BaCaTiRuO6 [Pmmm] by DFT-LDA => mean interatomic distance between calcium and its 12 nearest neighbouring atoms 2.703 Å
SrCaTiSnO6 [Pmmm] by GGA-PBE => mean interatomic distance between calcium and its 12 nearest neighbouring atoms 2.823 Å